r2SCAN run on Cd4HgS5 (R-3m) finished: energy of formation = -0.57 eV per atom
PET-OMat-S (machine-learned potential) run on NaBrI₆ (R3̄m) finished: energy of formation = -0.51 eV per atom
r2SCAN run on Cu6Fe2SnS8 (P-4m2), -1.5% biaxial strain in the (001) plane (remark: not the ground state) finished: strain normal to the (001) plane = 1.776 %
LDA run on C2H8MgN2O4S2 (P21/c), at 2 GPa finished: calculated smallest direct gap = 4.271 eV
HSE06 run on MgIn2HfO6 (R-3) finished: calculated smallest direct gap = 4.325 eV, hole mass (harmonic mean over directions) = 1.581 m_e
PBEsol run on Cs2PoI6 (Fm-3m), +4.5% biaxial strain in the (110) plane finished: energy relative to the unstrained cell = 10.56 meV/atom, mean in-plane stress, positive in tension = 0.744 GPa
PBEsol run on RbZn₄As₃ (P4/mmm), +0.5% biaxial strain parallel to (001) finished: strain normal to the (001) plane = -0.457 %
r2SCAN run on CrPd₂Ag (P4/mmm), P = 8 GPa finished: calculated band gap = 0.00 eV
HSE06 run on HfPdAu₆ (C2/m), C2/m configuration, 50% heteroatomic pairs finished: calculated band gap = 0.00 eV
LDA run on Pd₄CuIn₅ (P3m1), +2% biaxial strain parallel to (0001) finished: density of states within about 0.2 eV of the Fermi level = 0.435 states/eV per atom
r²SCAN+rVV10 run on In₂B₂N₃As (P3m1) (remark: doubtful) finished: density of states within about 0.2 eV of the Fermi level = 0.405 states/eV per atom
HSE06 run on Rb₂Na₃Br₅ (C2/m), -0.5% [001] uniaxial strain finished: calculated band gap = 5.16 eV
LDA run on ScAl₃S₄F₄ (P3m1) (remark: doubtful: it relaxed to a cell whose proportions differ from the given one's by over 8%) finished: energy of formation = -2.29 eV per atom
HSE06+BSE run on MgHfTiO₅ (Cmc2₁), (001) biaxial strain, ε_∥ = +2.4%, ε_⊥ = 0 finished: binding energy of the lowest direct exciton = 1.136 eV, energy of the lowest bright exciton = 3.730 eV, refractive index at 589 nm with excitons = 2.125
r²SCAN+rVV10 run on Pb₂CdBr₆ (P3̄1m), -1% [112̄0] uniaxial strain finished: calculated smallest direct gap = 3.179 eV
r2SCAN run on TaNbIr10 (C2/m) finished: bulk modulus = 347 GPa